Formula & Symmetry & System & Method & Remark & Result \\
\hline
IrO2 & Pa-3 & Se substituting for Ir, 6.25% Se & GGA-PBEsol & - & DOS within ~0.4 eV of E$_{F}$ 0.567 states/eV per atom \\
Ti3Mo2Pt & P4/mmm & (110) surface, 6.7 Å film & DFT-LDA & - & electron work function 4.33 eV \\
Ti4SnTe8 & R-3m & Se substituting for Te (4-fold site), 1 in 16 & HSE & doubtful: it includes the strain energy of another functional's geometry & substitution energy -0.67 eV \\
tetragonal LaY$_{3}$Sc$_{4}$Pt$_{8}$ & I4/mmm & - & PET-MAD-S 1.6 (machine-learned potential) & - & G$_{VRH}$ 30.21 GPa; modulus of elasticity (Hill average) 82.62 GPa; frequency of the highest optical mode at Γ in the computed cell 247.3 cm-1; ΔE$_{mix}$ vs. P4/mmm YScPt$_{2}$ and P4/mmm LaScPt$_{2}$ 9.753 meV/atom; Poisson's ratio (Hill) 0.367; isotropic aggregate V$_{P}$ 3.573 km/s \\
monoclinic Be$_{2}$La$_{2}$O$_{5}$ & C2/c & neutral H interstitial, simulation box of 36 atoms & r²SCAN & - & calculated maximum gap around the Fermi energy 4.185 eV; calculated highest occupied to lowest unoccupied eigenvalue gap 0.396 eV \\
tetragonal Na$_{4}$OBr$_{2}$ & I4/mmm & - & WC & - & enthalpy of formation -1.50 eV atom⁻¹ \\
monoclinic ordered Hf$_{0.6}$Zr$_{0.4}$N & Cm & neutral N vacancy (site 3 of 5), simulation box of 30 atoms & r²SCAN & - & DOS within ~0.4 eV of E$_{F}$ 0.332 states/eV per atom \\
tetragonal Hf$_{3}$Co$_{2}$Cu & P4/mmm & Cd dopant on a Cu site, site fraction 1/4 & r²SCAN & - & lattice parameter a 3.200 Å; c 9.716 Å; avg. dopant–NN distance (8 neighbors) 2.882 Å; ΔV$_{atom}$/V$_{atom}$ 5.174 % \\
LuNi4Cd & F-43m & neutral Lu vacancy, 24-atom cell & MGGAC & - & DOS within ~0.4 eV of E$_{F}$ 0.959 states/eV per atom \\
triclinic Zr$_{3}$Ti$_{3}$N & P1 & - & PET-OMat-S (machine-learned potential) & - & bulk modulus B 107 GPa \\
MgGa2 & - & (0001) film, about 10 Å thick, with In for the outermost Ga & r²SCAN & doubtful & DOS within ~0.2 eV of E$_{F}$ 0.368 states/eV per atom \\
orthorhombic ScPtZn & Cmcm & - & HSE & - & DOS within ~0.4 eV of E$_{F}$ 0.381 states/eV per atom \\
tetragonal YZrZn$_{2}$ (110) surface & P4/mmm & slab thickness = 4.8 Å & HSE & - & calculated band gap 0.00 eV \\
tetragonal Mg$_{3}$Pt$_{12}$Bi & P4/mmm & neutral Pt vacancy (site 1 of 5), simulation box of 32 atoms & r²SCAN & - & DOS within ~0.4 eV of E$_{F}$ 0.663 states/eV per atom \\
Sc4Ir2PdZn & R-3m & neutral Pd-on-Zn antisite, 32-atom cell & r²SCAN & - & DOS within ~0.4 eV of E$_{F}$ 0.492 states/eV per atom \\
monoclinic PtCo$_{2}$CuRuAl$_{5}$ & Cm & - & PET-OMat-S (machine-learned potential) & - & bulk modulus B 149 GPa \\
trigonal Ga$_{3}$BN$_{2}$P$_{2}$ (11$\bar{2}$0) surface & P3m1 & slab thickness = 6.7 Å & HSE & - & ionization energy 5.72 eV \\
cubic IrRh$_{3}$ & Pm$\bar{3}$m & - & r²SCAN & - & lattice parameter a 3.810 Å; density 15.04 g/cm3; average distance from each atom to its closest neighbor 2.694 Å; minimum interatomic distance 2.694 Å \\
monoclinic Sc$_{2}$Cu$_{10}$Ga$_{13}$Si & Cm & - & r²SCAN & - & DOS within ~0.4 eV of E$_{F}$ 0.247 states/eV per atom \\
tetragonal Pd$_{5}$SnGe & P4/mmm & neutral Pd vacancy (12-fold site), simulation box of 28 atoms & BEEF-vdW & - & DOS within ~0.4 eV of E$_{F}$ 0.262 states/eV per atom \\
Cd3ZnSTe3 & R3m & (11-20) surface, 8.8 Å film & r²SCAN & - & ionization energy 5.67 eV \\
trigonal ordered Cd$_{0.75}$Zn$_{0.25}$S$_{0.75}$Te$_{0.25}$ & P3m1 & - & HSE & - & calculated E$_{g}$ (direct) 0.619 eV \\
Zr2TiV3N8 & Cm & - & GGA-PBEsol & - & atomic volume 9.7 Å3/atom \\
tetragonal ordered Hf$_{0.5}$Zr$_{0.5}$NbSi & I4mm & Al dopant on a Si site (next to 4 Hf, 4 Nb and 1 Zr), site fraction 1/10 & r2SCAN+SOC & - & DOS within ~0.4 eV of E$_{F}$ 0.507 states/eV per atom \\